compound	space group	case	functional	cell volume per atom [Å3/atom]
VIrRhCo intermetallic	No. 47	at 2 GPa	DFT (r2SCAN)	12.6